Q: What does MACE-MPA-0 (machine-learned potential) give for aluminum oxide (space group P63/mmc)?
A: The minimum optical phonon frequency ω_min at the Γ point (imaginary modes negative) is 152.3 cm-1.

Q: What does r2SCAN+rVV10 give for SnSTe (space group C2/m) (-0.8% biaxial strain in the (100) plane)?
A: The minimum optical phonon frequency ω_min at the Γ point (imaginary modes negative) is 60.63 cm-1.

Task: estimate the PBEsol result for MgAs4O8 (space group P-1).
Answer: minimum optical phonon frequency ω_min at the Γ point (imaginary modes negative) -139.1 cm-1, mean electronic dielectric constant ε∞ 4.329 and n∞ (orientational average) 2.081

Task: estimate the HSE06 result for C3Si (space group Pmma).
Answer: minimum optical phonon frequency ω_min at the Γ point (imaginary modes negative) 261.9 cm-1

Q: What does LDA give for Cd2Zn2SeTe3 (space group P-4m2)?
A: The minimum optical phonon frequency ω_min at the Γ point (imaginary modes negative) is 31.47 cm-1.

Q: What does PBEsol give for MgHgZn3Se5 (space group R3m)?
A: The minimum optical phonon frequency ω_min at the Γ point (imaginary modes negative) is 22.50 cm-1.

Task: estimate the PBEsol result for MgLu2GeO6 (space group R3) (+2.4% biaxial strain in the (0001) plane).
Answer: minimum optical phonon frequency ω_min at the Γ point (imaginary modes negative) 115.7 cm-1, mean electronic dielectric constant ε∞ 4.253, n∞ (orientational average) 2.062 and linear birefringence (e-ray index minus o-ray index) -0.059

Task: estimate the PBEsol result for AgIn (space group C2/m).
Answer: minimum optical phonon frequency ω_min at the Γ point (imaginary modes negative) 66.13 cm-1

Q: What does PBEsol give for ilmenite-type ZnTiO3 (space group R-3) (+2.25% uniaxial strain along [0001], other dimensions held)?
A: The minimum optical phonon frequency ω_min at the Γ point (imaginary modes negative) is 124.4 cm-1, the mean electronic dielectric constant ε∞ is 5.862, the n∞ (orientational average) is 2.421 and the linear birefringence (e-ray index minus o-ray index) is -0.219.

Q: What does PET-OMAD-S (machine-learned potential) give for Cd2SiSeS3 (space group P1) (on the lattice of Hg2SiSeS3)?
A: The minimum optical phonon frequency ω_min at the Γ point (imaginary modes negative) is 61.22 cm-1.

Task: estimate the PBEsol result for Ta3W2Ru (space group P3m1).
Answer: minimum optical phonon frequency ω_min at the Γ point (imaginary modes negative) 135.5 cm-1, ρab (phonon-limited, 300 K) 8.907 μΩ cm, c-axis electron-phonon resistivity at 300 K 9.595 μΩ cm, electron-phonon coupling strength λ 0.256 and electron mean free path λ (300 K) 13.22 nm

Task: estimate the HISS result for dititanium nitride (space group R-3m) (on the lattice of Mo2N).
Answer: minimum optical phonon frequency ω_min at the Γ point (imaginary modes negative) 166.6 cm-1

Task: estimate the MACE-MPA-0 (machine-learned potential) result for Sc6InN7 (space group Immm).
Answer: minimum optical phonon frequency ω_min at the Γ point (imaginary modes negative) 103.4 cm-1

Task: estimate the r2SCAN result for indium monoxide (space group I4/mmm).
Answer: minimum optical phonon frequency ω_min at the Γ point (imaginary modes negative) 136.2 cm-1, isotropic average of the lattice thermal conductivity tensor at 300 K 24.20 W/m-K, lattice contribution to the thermal conductivity normal to the c axis at 300 K 26.05 W/m-K, lattice thermal conductivity in the c direction at 300 K 20.51 W/m-K and isotopically pure lattice thermal conductivity κ_pure at 300 K, averaged over x, y and z 24.24 W/m-K

Q: What does r2SCAN give for wurtzite cadmium oxide (+2% uniaxial strain along [1-100], other dimensions held)?
A: The minimum optical phonon frequency ω_min at the Γ point (imaginary modes negative) is 60.57 cm-1.

Task: estimate the r2SCAN result for Mg3Cd2Se5 (space group I-4m2) (on the lattice of Mg3Hg2Se5).
Answer: minimum optical phonon frequency ω_min at the Γ point (imaginary modes negative) 39.63 cm-1

Q: What does PBEsol give for Cs2K2OI2 (space group I4/mmm)?
A: The minimum optical phonon frequency ω_min at the Γ point (imaginary modes negative) is 32.11 cm-1, the mean electronic dielectric constant ε∞ is 3.163 and the n∞ (orientational average) is 1.778.

Q: What does MACE-MPA-0 (machine-learned potential) give for SrZn2P2 (space group I4/mmm)?
A: The minimum optical phonon frequency ω_min at the Γ point (imaginary modes negative) is 62.98 cm-1.

Task: estimate the r2SCAN result for strontium pyroantimonate (space group Imma).
Answer: minimum optical phonon frequency ω_min at the Γ point (imaginary modes negative) 60.38 cm-1

Q: What does vdW-DF2 give for TiNiGe (space group Pnma) (+2% uniaxial strain along [010])?
A: The minimum optical phonon frequency ω_min at the Γ point (imaginary modes negative) is 80.55 cm-1.

Task: estimate the MACE-MPA-0 (machine-learned potential) result for SrCaAg2Zn2Si4 (space group C222).
Answer: minimum optical phonon frequency ω_min at the Γ point (imaginary modes negative) 61.20 cm-1

Task: estimate the HSE12 result for CsKBr2 (space group R-3m) (at 1 GPa).
Answer: minimum optical phonon frequency ω_min at the Γ point (imaginary modes negative) 65.71 cm-1

Q: What does r2SCAN+rVV10 give for rhenium nitride tetrachloride (space group I4)?
A: The minimum optical phonon frequency ω_min at the Γ point (imaginary modes negative) is 96.69 cm-1.

Task: estimate the PBEsol result for WSi2C3 (space group Imm2) (+1.5% uniaxial strain along [001]).
Answer: minimum optical phonon frequency ω_min at the Γ point (imaginary modes negative) 169.0 cm-1